| Compound | Symmetry | Case | Theory | Remark | Result |
|---|---|---|---|---|---|
| zinc-blende ZnS | F-43m | Al on Zn's site next to Na on Zn's site, charge 0 | r²SCAN | - | Bader charge of Zn (mean over 4 atoms 5.1 Å from the defect's centre) 0.94 e; Bader charge of Zn (mean over 2 atoms 5.8 Å from the defect's centre) 0.94 e |
| bare wurtzite ZnO(10-10) | - | surface Zn atom (bonded to 2 O, and to 2 Cl of the adsorbate; 1.3 Å above the adsorbate-free surface's top heavy atom) beside the adsorbed product of the step TiCl3* → TiCl2* + Cl* (earlier: TiCl4 dissociates at its bond to Cl), coverage 0.75 per nm² | r²SCAN on r²SCAN+rVV10 geometries | the product may have lower forms | Bader charge of Zn (ground state) 1.22 e; Bader charge of Zn (with the core hole, counting its charge) 1.76 e |